* monoclinic Zr$_{3}$TaO$_{3}$NS$_{4}$ [P2$_{1}$, monoclinic]: r2SCANh formation energy -2.40 eV/atom
* Mg2FeGaAl2O8 [C2221]: r2SCAN+U formation energy -2.82 eV/atom
* monoclinic NaSnBi$_{3}$ [P2$_{1}$/m, monoclinic]: r2SCAN meta-GGA formation energy -0.09 eV/atom
* rhombohedral Hf$_{3}$B$_{2}$C$_{2}$ [R$\bar{3}$m, rhombohedral]: r2SCAN meta-GGA formation energy -1.04 eV/atom
* monoclinic Pt$_{3}$GeO$_{8}$ [P2/m, monoclinic]: HSE06 hybrid DFT formation energy -0.78 eV/atom
* rhombohedral Hf$_{2}$CO [R$\bar{3}$m, rhombohedral]: r2SCAN meta-GGA formation energy -1.89 eV/atom
* cubic Pb$_{3}$Zn$_{3}$W$_{2}$O$_{12}$ [Ia$\bar{3}$d, cubic]: r2SCAN+U formation energy -1.84 eV/atom
* orthorhombic Sr$_{4}$CrV$_{3}$O$_{12}$ [Cmmm, orthorhombic]: r2SCAN+U formation energy -2.91 eV/atom